According to rev-vdW-DF2, the band of the Si-O stretch of OH bonded to Hf and Si (mixed with the torsion of OH bonded to Si; 2 modes per cell) at the reacting site before the step Hf-O-H* + GaMe3 → Hf-O-GaMe2* + CH4 (earlier: HfCl4 binds at O-H and loses Cl as HCl, then H2O replaces the grafted group's Cl with OH, releasing HCl (three times)) on OH-terminated α-cristobalite SiO<sub>2</sub>(101) with 4.9 single Si-OH groups per nm² (slab model with a cell area of 1.6 nm²) has a mean bond length ⟨r⟩ of the stretching bonds of 1.682 Å.